{"formula": "Ta diffusion along the coincidence interface of Ru(0001) with Ta-terminated WC-type TaN(0001)", "case": "domain-matched at 16:13 surface unit cells, 13.9° twist, TaN carrying strains of 2.2% and 2.2%", "xc": "GGA-PBEsol", "remark": "the same calculation in r2SCAN missed its lab check; an idealized interface; metastable, as the host can rebuild around the defect", "Ta_Ru–V_Ru pair migration barrier along [2-1-10] [eV]": 2.64, "Ta_Ru–V_Ru pair migration barrier along [01-10] [eV]": 2.64}